First-principles data

When SrZnHgAl2 [Cmcm] is calculated with MS-B86bl, the formation energy is -0.3 eV/atom.
When Nb3Hf2N4 [P-3m1, no. 164] is calculated with r²SCAN+SOC, the volume is 12 Å³/atom.
We ran DFT (PBEsol) on YPd2Al3 [P6/mmm] (+3% biaxial strain in the (10-10) plane) and found that its volume is 18 Å³/atom.
We ran rVV10 on Ti3S2Se4 [P3m1, no. 156] and found that its volume is 22 Å³/atom.
When SrCaTi2N4 [P4mm] is calculated with PET-OMat-S (machine-learned potential), the elastic constant C44 is 48.90 GPa and the Poisson's ratio (Hill average) is 0.330.
When SnPb4Te5 [I4/mmm, no. 139] is calculated with DFT (r2SCAN), the hole mass (harmonic mean over directions) is 0.133 m_e.
We ran DFT (PBEsol) on Ca4N2ClI [R-3m, no. 166] (+1.2% (11-20) biaxial strain) and found that its lowest optical phonon at the zone centre (negative if imaginary) is 59.95 cm⁻¹.
When Zn3AsClI2 [Pm, no. 6] is calculated with PET-OMAD-S+D3(BJ) (machine-learned potential), the bulk modulus is 34 GPa.
We ran MACE-MPA-0 (machine-learned potential) on EuSb2O4I [P4/mmm, no. 123] and found that its elastic constant C44 is 17.25 GPa, its Poisson's ratio (Hill average) is 0.328, its longitudinal speed of sound in a polycrystal is 4.179 km/s, its transverse speed of sound in a polycrystal is 2.116 km/s and its elastic Debye temperature is 268.3 K.
When Ag2Cs3Cl2Br3 [I4/mmm, no. 139] (uniaxial strain ε = -2% along [110]) is calculated with DFT (r2SCAN) (remark: without LO-TO splitting), the highest zone-center phonon frequency is 205 cm-1.
We ran hybrid DFT (HSE06) on BiMgAu [P3m1, no. 156] (remark: without LO-TO splitting) and found that its highest zone-center phonon frequency is 210 cm-1.
We ran DFT (r2SCAN) on GaAlB2Sb4 [Cm] and found that its lowest optical phonon at the zone centre (negative if imaginary) is 53.34 cm⁻¹.
We ran MACE-MPA-0 (machine-learned potential) on Al2InN3 [P3m1, no. 156] (+3% [0001] uniaxial strain, lateral dimensions fixed) and found that its energy relative to the unstrained cell is 12.67 meV/atom and its uniaxial stress, positive in tension is 10.77 GPa.
We ran DFT (r2SCAN) on ZnHg3MgTe5 [R3m, no. 160] (at a pressure of 6 GPa) and found that its volume is 30 Å³/atom.
We ran HSE06+D3(BJ) on ordered TaTe0.25Se1.75 [P3m1, no. 156] and found that its formation energy is -0.8 eV/atom.
When Ta2HfCN2 [Immm, no. 71] is calculated with DFT (PBEsol), the density of states within about 0.2 eV of the Fermi level is 0.342 states/eV per atom, the shear modulus (Hill average) is 161.9 GPa, the Young's modulus (Hill average) is 413.3 GPa, the Drude plasma energy (mean over directions) is 7.135 eV, the resistivity times mean free path, ρλ (mean over directions) is 8.057 10⁻¹⁶ Ω m² and the Poisson's ratio (Hill average) is 0.277.